DFT results

compound  space group  case  functional  calculated Eg^dir [eV]
tetragonal Cu₂GaScSe₄  I4̄  -  HSEsol  2.162
tetragonal InAlSb₂  P4̄m2  (001)-plane biaxial strain: -1.5%  GW (G0W0 from PBE)  1.226